InGaZnO4 in the amorphous phase, O atom (bonded to 2 In and 2 Ga at 1.96 to 2.34 Å), defect-free, quenched sample 5 | r2SCAN with semicore states (remark: such values missed their lab check; a learned potential made the glass) | ¹⁷O quadrupole coupling constant (C_Q) 2.72 MHz